Formula	Space group	System	Method	Remark	Result
Pb6HgZnSe8	P2/m, monoclinic	-	GFN1-xTB (tight binding)	-	bulk modulus B 81 GPa
In6AlP5As2	R3m, rhombohedral	-	DFT (PBEsol)	-	formation enthalpy -0.2 eV atom⁻¹
Li3Bi	P63/mmc	+2.4% uniaxial strain along [11-20], other dimensions held	DFT (LDA)	-	energy relative to the unstrained structure 2.387 meV per atom; uniaxial stress σ (positive in tension) 1.654 GPa
Sn2CGe	P3m1, trigonal	-	PET-OMat-S (machine-learned potential)	without LO-TO splitting	ω_max(Γ) 484 cm⁻¹